Simulation summary

Calculations on interstitial Ir in a-Si:H with 10 at.% H (for q = 0, averaged over cells with only the lowest-energy site of each counted) with r2SCAN (remark: this method missed its lab check; a learned potential made the glass; an electronic state is unsure) yield a nearest-neighbor distance of Ir of 2.29 Å. Calculations on interstitial Ir in amorphous HfAl<sub>2</sub>O<sub>5</sub> (for q = +3, averaged over cells with only the lowest-energy site of each counted) with r2SCAN (remark: this method missed its lab check; a learned potential made the glass) yield a nearest-neighbor distance of Ir of 1.98 Å.